Q: What does optB88-vdW give for a (001) slab of tungsten molybdenum silicide (WMo2Si6) in C222 (thickness t = 13.2 Å)?
A: The E_vac − EF is 4.42 eV.

Task: estimate the PBEsol result for a strontium substitutional on lanthanum in L12 LaSn3 (1 of 8 replaced).
Answer: density of electronic states g(E) within roughly 0.4 eV on either side of the Fermi level 0.550 states/eV per atom